When cubic PdCdTl2F6 (No. 225) is calculated with r²SCAN, the magnetic moment is 0.0 μB/atom. When Nb4N5 (I4/m) is calculated with GGA-PBE, the magnetic moment is 0.0 μB/atom. We ran r²SCAN on tetragonal NiMn2Na3P3 (No. 129) and found that its magnetic moment is 0.0 μB/atom. When LuOCl (R-3m) is calculated with r2SCAN+rVV10, the magnetic moment is 0.0 μB/atom.